Calculated properties

Calculations on AgAlSnTe₄ (space group I4̄, #82) with r2SCAN+rVV10 yield an average electron effective mass of 0.40 mₑ.